C6H15Cl3CuN2O in Pna2_1, at 0.5 GPa; HSE06+D3(BJ); net moment: 0.0 μB per atom
PuAl2 intermetallic in P6/mmm; r2SCAN+SOC (remark: not the ground state); net moment: 1.7 μB per atom
TiVSn2S8 (titanium vanadium tin sulfide) in P2/m; MS-PBEl; net moment: 0.1 μB per atom
La2FeIr4Ge3 (lanthanum iron iridium germanide) in P-4m2; r2SCAN (remark: not the ground state); net moment: 0.3 μB per atom
Mn3Sn2 intermetallic in Pnma, -1.5% biaxial strain in the (001) plane; r2SCAN; net moment: 1.8 μB per atom
PtNi2 in P-3m1, on the lattice of CoNi2; PBEsol; net moment: 0.5 μB per atom
MgMnO3 (magnesium manganese oxide) in Cmcm, on the lattice of MgVO3; PBEsol; net moment: 0.6 μB per atom
CrTa4NbSi6 in P2/m; LDA; net moment: 0.2 μB per atom